Simulation summary

DFT (r2SCAN) gives sulfur in an interstitial position (S_i) in Mo (Im-3m) (most favorable position, S 6-fold coordinated by Mo) a nearest S–Mo separation of 2.14 Å and a separation of the sulfur atom from the closest ideal S-neighboring molybdenum lattice site of 1.58 Å.